DFT results

crystal	case	functional	remark	Cl 2p3/2 core-level binding energy relative to EF (calibrated against one experimental peak) [eV]
Ir(111) surface with a 1/4 ML (2×2) oxygen overlayer in fcc hollow sites	Cl atom (in Cl3Si; bonded to Si; one of 2 alike) of reacted SiCl4 (split into Cl3Si (on Ir and O) and Cl (on Ir)), adsorption density 0.98 nm⁻²	PBEsol ΔSCF on r2SCAN+rVV10 geometries	its lab check passed, but had no case like this; other products may be lower	199.34